Calculated properties

Calculations on tetragonal LiGdOS [P4/nmm] (+1% equibiaxial strain in (001)) with PBE yield a cell parameter a of 3.918 angstrom, a c lattice constant of 8.558 angstrom, a ρ$_{calc}$ of 5.365 g cm⁻³, a mean distance to the closest neighbouring atom of 2.356 angstrom, a smallest first-neighbour distance of sulfur of 2.437 angstrom and a longest S–X distance (X = first-shell neighbor) of 2.437 angstrom. With PBEsol, we obtain for NiCuAl3 [P3m1] a cell parameter a of 4.062 angstrom, a c lattice constant of 4.885 angstrom, a ρ$_{calc}$ of 4.833 g cm⁻³ and a mean distance to the closest neighbouring atom of 2.425 angstrom.